HfCr3Ge2 (space group #194) was studied in r2SCAN, where its total ms (with SOC) equals 2.01 μB per formula unit.

Within r2SCAN+U, Na5Np3O12 (space group P-62m) is found to have a total ms (with SOC) of 0.97 μB per formula unit.

Ba3SrPt3 (space group R-3) was studied in r2SCAN, where its total ms (with SOC) equals 0.21 μB per formula unit.

Within r2SCAN, Sc7Ag2Te2 (space group Imm2) is found to have a total ms (with SOC) of 2.11 μB per formula unit.